{"compound": "GaBN2", "space_group": "P3m1", "method": "DFT (LDA)", "harmonic mean of the directional hole effective masses [m_0]": 0.727}
{"compound": "antimony(III) selenide (Sb2Se3)", "system": "2D form, +1% biaxial strain in its plane", "method": "DFT-PBEsol", "harmonic mean of the directional hole effective masses [m_0]": 0.548}